Simulation summary

Crystal  Symmetry  Case  Theory  Remark  Result
Ba₂ThCu₂Se₅  C2/m  neutral Cu on the Se site (site 1 of 3), 30-site supercell, all Δμ = 0 relative to the elemental phases  HSE  doubtful: it includes the strain energy of another functional's geometry  formation energy 4.28 eV
K₂LiRhF₆  Fm3̄m  -  LDA  -  me* 2.86 m_0
CoPdSb2  P-3m1  (10-10) surface, 13.7 Å film  GGA-PBEsol  -  computed bandgap energy 0.00 eV
Ti₅Al₂C₂N  R3̄m  substitutional Hf impurity at the Ti site (next to 3 C), 1 of 20 replaced  MACE-MPA-0 (machine-learned potential)  -  substitutional energy 0.38 eV
γ-trititanium pentoxide  C2/c  -  HSEsol  -  electronic density of states near the Fermi level (within about 0.4 eV) 0.283 states/eV per atom
Li₂TlAsI₆  R3̄  -  LDA  doubtful: it includes the strain energy of another functional's geometry  E_f -0.96 eV atom⁻¹
In₂Ga₄AsSb₅  P3m1  substitutional Bi impurity at the Sb site (site 3 of 5), 1 of 15 replaced  r²SCAN  -  computed energy gap between occupied and unoccupied states 0.000 eV
MnCo₂CuN  P2/m  substitutional Cd impurity at the Cu site, 1 of 6 replaced  BEEF-vdW  -  electronic density of states near the Fermi level (within about 0.4 eV) 0.893 states/eV per atom; spin polarization P close to the Fermi level -28.94 %; net spin magnetization integrated over the cell 32.99 μ_B; largest local spin magnetic moment μ_spin 3.136 μ_B
HfCoSi  Pnma  neutral Si interstitial, 24-atom cell  r²SCAN  -  electronic density of states near the Fermi level (within about 0.4 eV) 0.458 states/eV per atom
Ga₃AlP₂Sb₂  Amm2  neutral P vacancy (next to 2 Al and 2 Ga), 32-atom host supercell  r²SCAN  -  computed energy gap between occupied and unoccupied states 0.000 eV
VPdNi₆  P4/mmm  neutral Ni on the Pd site, 32-atom host supercell  GGA-PBEsol  -  electronic density of states near the Fermi level (within about 0.4 eV) 1.405 states/eV per atom; spin polarization P close to the Fermi level -9.71 %; net spin magnetization integrated over the cell 2.164 μ_B; largest local spin magnetic moment μ_spin 0.258 μ_B
Ag₃Au₃In₂  C2  -  MACE-MPA-0 (machine-learned potential)  -  Hill-averaged shear modulus GH 17.31 GPa; aggregate Young's modulus Y (VRH) 48.75 GPa; highest Gamma-point phonon wavenumber of the calculated cell 138.5 cm-1; mixing enthalpy with respect to I4/mmm Ag₃In and I4/mmm Au₃In -33.62 meV per atom; isotropic Poisson ratio (VRH) 0.408; speed of sound (longitudinal, polycrystalline) 2.978 km/s
CsVN₂  Fd3̄m  neutral vanadium vacancy, 32-site supercell, all Δμ = 0 relative to the elemental phases  mBEEF  doubtful: it includes the strain energy of another functional's geometry  formation energy 11.32 eV
CsAlCl₄ (cesium tetrachloroaluminate)  Pnma  neutral Al vacancy, 24-atom host supercell  HSE  -  net spin magnetization integrated over the cell 1 μ_B; largest local spin magnetic moment μ_spin 0.443 μ_B
Cs3H2F  Immm  -  SCAN+rVV10  -  volume per atom 29.2 Å³/atom
Ru₄RhAl₅  P4/m  -  GGA-PBEsol  -  electronic density of states near the Fermi level (within about 0.2 eV) 0.686 states/eV per atom; Hill-averaged shear modulus GH 114.7 GPa; aggregate Young's modulus Y (VRH) 292.9 GPa; C11 366.5 GPa; C12 133.5 GPa; C13 155.7 GPa
Mg6YTi  P4/mmm  neutral Y-on-Mg antisite (site 2 of 2), 32-atom cell, from the pure elements  GGA-PBEsol  -  formation energy 0.24 eV
In3Ga9Al12Ge2As22  P1  close pair  HSE  doubtful  computed largest eigenvalue gap in the neighborhood of the Fermi level 0.839 eV
AgCuF₆(101̄0) slab  R3̄  slab thickness = 6.1 Å  GGA-PBEsol  -  largest local spin magnetic moment μ_spin 0.687 μ_B
Pb₄SSeTe₂  R3̄m  neutral Pb vacancy (next to 3 Se and 3 Te), 32-site supercell, all Δμ = 0 relative to the elemental phases  optB88-vdW  doubtful: it includes the strain energy of another functional's geometry  formation energy 2.33 eV
Nb₃NiSe₆  P6₃22  substitutional Co impurity at the Ni site, 1 of 4 replaced  HISS  not the ground state  net spin magnetization integrated over the cell 8.576 μ_B; largest local spin magnetic moment μ_spin 2.503 μ_B
YMnFeGe₂  -  thin (100)-oriented layer, thickness of about 8 Å, with substitution of the outermost Mn by Cr  PBEsol+DMFT  -  computed bandgap energy 0.00 eV
Na₂ScSbS₄  P2/m  -  SG4  -  volume per atom 21.0 Å³/atom
Y₄RuNi₃  P4/mmm  -  GGA-PBEsol  -  C33 160.7 GPa; C44 37.67 GPa; isotropic Poisson ratio (VRH) 0.312; speed of sound (longitudinal, polycrystalline) 4.723 km/s; polycrystalline transverse sound velocity 2.471 km/s; elastic-constant Debye temperature TD 310.4 K
SrTa₂Nb₂O₆  P4/mmm  substitutional Mo impurity at the Ta site, 1 of 6 replaced  HSE  -  electronic density of states near the Fermi level (within about 0.4 eV) 0.121 states/eV per atom; spin polarization P close to the Fermi level -9.54 %; net spin magnetization integrated over the cell 1.274 μ_B; largest local spin magnetic moment μ_spin 0.918 μ_B
GaSn₂Bi(110) slab  I4̄2d  slab thickness = 4.5 Å  MACE-MPA-0 (machine-learned potential)  -  specific surface energy 0.31 J/m²
Y₂Sc₂CSb₂(100) slab  I4/mmm  slab thickness = 6.7 Å  PET-MAD-S 1.6 (machine-learned potential)  -  specific surface energy 1.17 J/m²
Pd3AuCu4Sn4  I4mm  -  GGA-PBEsol  -  mixing enthalpy with respect to P4/nmm PdCuSn and P4/nmm AuCuSn 4.213 meV per atom
BeZn₂SeTe₂(112̄0) slab  P3m1  slab thickness = 6.1 Å  HISS  -  computed bandgap energy 2.80 eV
Ba₂CaNbO₆(010) slab  C2/m  slab thickness = 11.9 Å  r²SCAN  -  work function φ 5.63 eV
Ir3Ga2Al  P4/mmm  Si substituting for Ga, 1 in 8  BEEF-vdW  -  substitutional energy 0.08 eV
Mg₆ZnO₇  I4/mmm  substitutional Ag impurity at the Mg site (site 3 of 3), 16.7% Ag-doped  GGA-PBEsol  -  computed energy gap between occupied and unoccupied states 0.000 eV